| compound | symmetry | case | functional | remark | result |
|---|---|---|---|---|---|
| AsMg₃Sb | P2/m | 1/1 superlattice | DFT-PBEsol | - | formation energy -0.47 eV/atom |
| CoO₃Ru | R3c | - | DFT (r2SCAN) | not the ground state | density of states within about 0.4 eV of the Fermi level 0.492 states/eV per atom; spin polarisation near the Fermi level -63.85 %; largest spin moment on one atom 2.621 μB |
| HgS₂Se₂SiZn | P4̄ | 2/2 superlattice | DFT-PBEsol | - | density 5.380 g/cm³; mean distance to the nearest neighbour 2.293 Å; lattice constant a 5.303 Å; lattice constant c 11.33 Å; mean distance from Se to its 3 nearest neighbours 2.459 Å; mean distance from S to its 3 nearest neighbours 2.367 Å |
| CoNiRu | P3m1 | - | DFT-PBE | - | volume 12.1 Å³/atom |
| CsSnBrICl | P4/mmm | 1 + 1 superlattice | LAK | doubtful: it includes the strain energy of another functional's geometry | formation energy -1.39 eV/atom |
| Mo₂W | Fmmm | - | PET-MAD-S 1.6 (machine-learned potential) | - | formation energy 0.00 eV/atom |
| AsBiSe₂Te | - | nanosheet, 2L, θ = 180°, Te atop Se | HSEsol | doubtful | electron affinity 5.36 eV |
| CdSc₂Se₄ | - | nanosheet, 2L, θ = 180°, Se atop Sc | PET-OMat-S+D3(BJ) (machine-learned potential) | - | binding energy of the two layers 0.315 J/m² |